Calculated properties

crystal & space group & case & functional & substitution energy [eV] \\
\hline
Ti3C2Si & P63/mmc, No. 194 & Ga_Si center, 1 out of 8 & PET-OMat-S (machine-learned potential) & 0.1 \\